Computed values

ωB97X-V run on an intermediate of the gas-phase ligand exchange MoCl5 + Al(N(CH3)2)3 → Mo(N(CH3)2)Cl4 + Al(N(CH3)2)2Cl, doublet, with both the old and the new bonds finished: d(Mo–Cl) for the bond broken by the reaction = 2.56 Å, molybdenum-chlorine bond order from Mayer analysis for the bond that the reaction breaks = 0.65, d(Al–N) for the bond broken by the reaction = 2.01 Å, aluminum-nitrogen bond order from Mayer analysis for the bond that the reaction breaks = 0.52, r_Mo–N (bond formed during the reaction) = 2.16 Å, bond order (Mayer) of the Mo–N bond formed on going from reactants to products = 0.65